With DFT-HSE06, we obtain for Mo$_5$NbTi [Fmm2] (remark: doubtful: it includes the strain energy of another functional's geometry) a ΔH$_f$ of 0.00 eV per atom.
Calculations on Pd$_3$Sc$_2$Y [P4/mmm] with DFT-HSE06 (remark: doubtful: it includes the strain energy of another functional's geometry) yield a ΔH$_f$ of -1.04 eV per atom.